## amorphous In-Ga-Zn oxide (In:Ga:Zn = 2:1:3), In atom (bonded to 6 O at 2.06 to 2.54 Å), defect-free, quenched sample 3
DFT-r2SCAN results
remark: such values missed their lab check, which had only other elements; a learned potential made the glass
¹¹⁵In nuclear quadrupole coupling constant (C_Q): 349 MHz
EFG asymmetry parameter η: 0.47

## Si(100)-2×1 slab with one OH on every dimer atom on one side of the row and one H on every dimer atom on the other, reaction O-H* + O-AlMe(OiPr)* → (O)2Al(OiPr)* + CH4 (later ligand exchange; following O-H* + AlMe2(OiPr) → O-AlMe(OiPr)* + CH4; the grafted Al is bonded to one O and one OH of the surface), 1.18 nm² cell
rev-vdW-DF2//r2SCAN+rVV10 results
remark: r2SCAN+rVV10 missed its lab check on barriers
energy barrier: 0.79 eV
reverse activation energy (largest rise from a minimum to a saddle point): 1.26 eV

## a-In-Ga-O (cation ratio In:Ga = 2:1), O atom (bonded to 4 In; 3.16 Å from the defect) at interstitial H (charge -1; as H on metal; nearest metals In at 2.0 Å, In at 2.0 Å, Ga at 3.0 Å, Ga at 3.2 Å and In at 3.5 Å)
HSE06 on r2SCAN geometries results
remark: such values missed their lab check; a learned potential made the glass; usually not the lowest form at this charge; includes a lasting rearrangement of the glass
¹⁷O quadrupole coupling constant (C_Q): 1.98 MHz

## gas-phase dissociation MnCp(CO)(OH2) → Mn(CO)(OH2) + Cp
PBE0-D3(BJ)//ωB97X-D3(BJ) results
remark: not checked against measurements; a ground state's spin is unsure
0 K bond dissociation energy: 3.46 eV

## amorphous In-Ga-Zn oxide (In:Ga:Zn = 1:4:1), nearest metal to an H on metal at an O vacancy holding one H (charge -1; with two electrons trapped on metals)
LAK on r2SCAN geometries results
remark: such values missed their lab check; a learned potential made the glass; some sites may ionize in a larger cell; some sites include a lasting rearrangement of the glass; most sites are probably less stable than at charge +1
⁶⁷Zn nuclear quadrupole coupling constant C_Q (mean absolute value, 6 sites with Zn in that position): 21.6 MHz
minimum magnitude of the ⁶⁷Zn quadrupolar coupling constant C_Q over 6 sites where that atom is Zn: 9.2 MHz
⁶⁷Zn C_Q magnitude (max of 6 Zn sites): 36.2 MHz
1σ variation over 6 Zn sites in the unsigned ⁶⁷Zn NMR quadrupolar coupling C_Q: 11.2 MHz
average absolute quadrupolar coupling constant C_Q of Zn-67, 3 sites bonded to 3 O and 1 H: 20.6 MHz
average absolute quadrupolar coupling constant C_Q of Zn-67, 3 sites bonded to 4 O and 1 H: 22.5 MHz

## periodic anatase TiO$_{2}$/GeO$_{2}$ (100) heterostructure, 2 and 2 cation planes in turn, stress-free, space group Pmna, the ideal anatase cell's axes
PBEsol on r2SCAN+rVV10 geometries results
remark: not checked against measurements
mean Born dynamical charge of oxygen in the a direction: -2.56 e
average Born effective charge of O along the b axis: -2.67 e
mean oxygen Born dynamical charge along c: -2.41 e

## 4H-SiC (P6$_{3}$mc), pair made of a Ga atom occupying a Si lattice site and a Cl atom occupying a C lattice site, 4H polytype, charge -2, C1 symmetry, atom: the defect's Cl, with 3 Si and 1 Ga as neighbours
PBEsol at r2SCAN's lattice results
largest wavenumber from the one-atom partial Hessian (rest of the lattice frozen): 299 cm-1

## quartz (SiO$_{2}$) (P3$_{2}$21), pair made of an O vacancy and a F atom occupying an O lattice site, net spin 0 μB at charge +3 and 1 μB at charge +2, in a metastable form at charge +3
HISS results
remark: one charge is never the lowest (negative U); the pair isn't bound at some charges; an unsure charge correction; such values missed their lab check
Franck–Condon relaxation energy in charge state +3 after a vertical transition from charge state +2: 2.60 eV
Franck–Condon relaxation energy in charge state +2 after a vertical transition from charge state +3: 3.47 eV